titanium niobium molybdenum carbide (Ti₂NbMoC₄) (space group R3̄m), (112̄0)-oriented surface, film thickness 6.1 Å | HISS (remark: doubtful: it includes the strain energy of another functional's geometry) | surface energy 3.6 J/m2
V-Cr compound V₄Cr (space group R3̄m), (101̄1)-oriented surface, film thickness 3.4 Å | PBEsol | surface energy 3.1 J/m2
Sr-In-Sn compound Sr₂InSn (space group P2₁/m), (1 0 0)-oriented surface, film thickness 18.7 Å | PBEsol | surface energy 0.7 J/m2
zirconium titanium tungsten nitride (ZrTi₂WN₂) (space group Amm2), (0 1 0)-oriented surface, film thickness 13.8 Å | PBEsol | surface energy 2.1 J/m2
potassium thallium oxide (KTlO) (space group C2/m), (0 1 0)-oriented surface, film thickness 5.4 Å | r2SCAN | surface energy 0.4 J/m2
scandium monotelluride(112̄0) surface (space group P6₃/mmc), film thickness 8.1 Å | HSE06 (remark: doubtful: it includes the strain energy of another functional's geometry) | surface energy 0.7 J/m2
V-Al compound VAl₅ (space group P6₃22), (101̄0)-oriented surface, film thickness 4.2 Å | PBEsol | surface energy 1.8 J/m2
Hg₃SeTe₂(0 1 0) surface (space group Imm2), film thickness 20.3 Å | r2SCAN+D3(BJ)-ATM+SOC (remark: doubtful: it includes the strain energy of another functional's geometry) | surface energy 0.2 J/m2
Ta-Cu-Zn compound TaCu₂Zn₃ (space group P4/mmm), (1 1 0)-oriented surface, film thickness 8.0 Å | LDA (remark: doubtful: it includes the strain energy of another functional's geometry) | surface energy 2.4 J/m2
Hg2Zn3Te5 (space group Cm), (010) surface, 8.8 Å film | r2SCAN | surface energy 0.2 J/m2
Ni-In compound Ni₃In (space group I4/mmm), (1 0 0)-oriented surface, film thickness 5.7 Å | r2SCAN (remark: doubtful: it includes the strain energy of another functional's geometry) | surface energy 1.8 J/m2
BaGaAl (space group P-6m2), (11-20) surface, 8.9 Å film | r2SCAN | surface energy 0.9 J/m2